Computed values

| Formula | Case | Theory | Remark | Mean initial-state O 1s core-level shift (CLS) in binding energy vs. the same atoms without the defect [eV] |
|---|---|---|---|---|
| low-density a-InGaZnO4 model with ρ = 4.75 g·cm⁻³ | 11 O atoms (those within 4 Å of the defect) at an O vacancy holding one H (charge +1; as H on metal; the missing O was bonded to 1 Ga and 3 Zn; nearest metals Ga at 1.7 Å, Zn at 2.0 Å, Zn at 2.3 Å, Zn at 2.6 Å and Ga at 3.8 Å) | r2SCAN | not checked against measurements; a learned potential made the glass; without the cell's charged background, about 0.2 eV higher per unit of positive charge | 0.31 |